DFT results

Mg2 cluster adsorbed on the bare (100) surface of distorted cubic TaN, lowest form found, unreacted with the surface
functional: RPBE
remark: the same calculation in r2SCAN+rVV10 missed its lab check; a soft, vacancy-free slab, unlike the real crystal
energy gain per atom on clustering of isolated adatoms (positive if clustering is favorable): 0.26 eV
single-atom removal energy, referenced to an isolated adatom on the surface: 0.52 eV
E_f/atom, referenced to the bulk metal: 0.39 eV
E_bind per atom, free-atom reference (positive = stable): 0.94 eV

atomic H adsorbed on Si0.5Ge0.5(100)-(2×1), with one H on each dimer atom, coverage 0.82 per nm²
functional: r2SCAN+rVV10
remark: one random arrangement of the alloy; a bond of the surface opens
net Bader charge of the adsorbate: -0.68 e
E_vac(after adsorption) − E_vac(before adsorption): 0.02 eV
size of the Hirshfeld-partitioned spin moment on the adsorbed species: 0.02 μB

4H-SiC in P63mc, Cl on C's site next to interstitial F, 4H polytype, charge +2, on the C site with 4 Si at 1.89 Å, atom: Cl with 4 Si at 2.13 to 2.51 Å and 1 F at 2.25 Å, part of the defect
functional: r2SCAN ΔSCF
remark: such values missed their lab check, which had only other elements
Cl 2p core-level binding energy shift relative to substitutional Cl on the C site in charge state +3: -1.18 eV
initial-state Cl 2p binding-energy shift with respect to the Cl_C defect with charge +3: -1.31 eV
final-state screening term in ΔEB(Cl 2p) relative to Cl_C(q = +3): 0.13 eV

a-In–Ga–Zn–O with cation ratio In:Ga:Zn = 1:3:2, Ga atom (bonded to 4 O; 3.29 Å from the defect) at an O vacancy holding one H (charge -1; as H on metal; the missing O was bonded to 2 In and 1 Ga; nearest metals Ga at 1.8 Å, In at 1.8 Å, In at 2.0 Å, Ga at 3.2 Å and Ga at 3.2 Å)
functional: DFT (r2SCAN)
remark: such values missed their lab check; a learned potential made the glass; it may ionize in a larger cell; metals trap two of the electrons, and in HSE06 such forms are almost never as stable as charge +1
⁷¹Ga C_Q: 22.5 MHz
asymmetry ηQ of the quadrupole coupling tensor: 0.39

a polycrystalline fluorite NiSi2 interconnect line with a 2 nm nonconducting liner, trench twice as deep as wide, 295 K, diffuse walls, grains as long as the conductor is wide
functional: LAK + a Boltzmann-Landauer line model
remark: not checked against measurements; some of the line model's inputs missed their lab checks; the grain boundaries' resistance may not be converged
interconnect line resistance per unit length, trench width 10 nm: 9570 Ω/μm
interconnect line resistance per unit length, trench width 15 nm: 2040 Ω/μm
interconnect line resistance per unit length, trench width 20 nm: 781 Ω/μm
interconnect line resistance per unit length, trench width 50 nm: 55.9 Ω/μm

gaseous CH3CH2I, 10 Pa in 100 Pa of N2
functional: unimolecular rate theory on CCSD(T)//PBE0-D3(BJ)
remark: the same calculation in ωB97M-V missed its lab check on main-group rates
log10 of an upper bound on the summed rates of all one-step unimolecular decomposition channels in s⁻¹ at 100 °C: -16.5
log10 of an upper bound on the summed rates of all one-step unimolecular decomposition channels in s⁻¹ at 200 °C: -10.0
log10 of an upper bound on the summed rates of all one-step unimolecular decomposition channels in s⁻¹ at 300 °C: -5.8
log10 of an upper bound on the summed rates of all one-step unimolecular decomposition channels in s⁻¹ at 400 °C: -3.0
minimum possible temperature for the overall single-step unimolecular decomposition rate to reach 0.01 s⁻¹: 445 °C

a-TiO2 (4.1 OH/nm²), tetrakis(dimethylamido)hafnium adsorbed on a full inhibitor layer of 3-hexyne (bound by hexyne + H* → C6H11*; 2.7 per nm²), 1.46 nm² cell
functional: HSE06-D3(BJ)//r2SCAN+rVV10
remark: not checked against measurements; one patch of a glass that a learned potential made
E_ads of the molecule (negative = bound): -0.68 eV

gaseous SiCl3(OMe), name: trichloro(methoxy)silane
functional: CCSD(T)//ωB97X-D3(BJ)
remark: not checked against measurements
vertical IP: 11.60 eV
IE_ad: 10.81 eV
adiabatic electron affinity: 0.25 eV
anion VDE: 2.47 eV